Computed values

| Compound | Space group | System | Theory | Calculated bandgap [eV] |
|---|---|---|---|---|
| BaBi3 | Pm-3m | (311) surface, 7.6 Å film | HSE06 hybrid DFT | 0.00 |
| LaYO3 | Pmn21 | - | DFT-LDA | 2.39 |